We ran r2SCAN+rVV10 on a 4-atom Sb cluster on Ag(111) (lowest heaped or upright form) and found that its shortest Sb-Sb distance within the cluster is 2.91 Å, its shortest distance to a surface Ag atom is 3.02 Å, its net Bader charge on the cluster is 0.23 e, its net Hirshfeld spin moment on the cluster is 0.0 μB and its adhesion energy against the free cluster frozen in this shape (positive if bound) is 1.98 eV.